First-principles data

| Formula | Case | Method | Nearest surface Rh distance from adsorbate N [Å] | Longest intra-adsorbate N-H bond length [Å] |
|---|---|---|---|---|
| NH₃(ads) on PF₃-precovered Rh(111) with a PF₃ areal density of 3.0 × 10^14 cm⁻² | supercell area of 1.01 nm² | rev-vdW-DF2 | 2.14 | 1.03 |